First-principles data

tetragonal (P42/nmc) ZrO2 with Cd on 6.25% of the cation sites and compensating vacancies on 3.12% of the O sites, stress-free, one quasi-random Zr30Cd2O62 cell | r2SCAN+rVV10 | density 6.097 g/cm3 | effective polar phonon frequency ω_eff 213 1/cm
amorphous In-Zn-O with In:Zn = 5:1, H atom (of a hydroxyl; nearest O at 1.048 and 1.34 Å; its O has In at 2.17 Å (which has 6 O), In at 2.17 Å (5 O), In at 2.18 Å (5 O)) at interstitial H (charge -1; as a hydroxyl; nearest metals In at 2.7 Å, In at 2.8 Å, In at 2.8 Å, In at 2.8 Å and In at 2.9 Å) | HSE06 on r2SCAN geometries (remark: such values missed their lab check, which had only other elements; a learned potential made the glass; metals trap two of the electrons, and in HSE06 such forms are almost never as stable as charge +1; includes a lasting rearrangement of the glass) | ²H quadrupolar coupling constant (C_Q) 0.110 MHz | quadrupolar asymmetry parameter η_Q 0.01